Simulation summary

compound; case; method; transition-state interatomic distance of the Al–H bond broken in the reaction [angstrom]; lower bound on the imaginary vibrational wavenumber of the transition state [1/cm]
pristine W(110) surface; reaction AlHMe2 → AlMe2* + H* (dissociative adsorption), 1.13 nm² surface cell; r2SCAN+rVV10; 2.06; 453